Computed values

[HISS] H interstitial near the amorphous Al2O3/monolayer MoS2 interface, depth 0.4 Å in 1L-MoS2 (from interface 1), 1 O neighbours at q = +1, 1 S neighbours at q = -1 (remark: one site in one model; one charge is only metastable; its depth differs with its charge; the same calculation in HSE06 missed its lab check): trap level Et(+1/-1) measured from EV of the MoS2 monolayer = 2.97 eV
[r²SCAN+rVV10] fluorinated rutile SnO2(110), with 9.3 F per nm², reaction Sn* + 4 F* + PEt3(g) → Sn vacancy + SnF4(PEt3)(g) at a top Sn atom (originally bonded to 5 O and 1 F), 1.29 nm² cell (remark: not checked against measurements; sensitive to the slab's thickness): total reaction energy per atom removed = 4.24 eV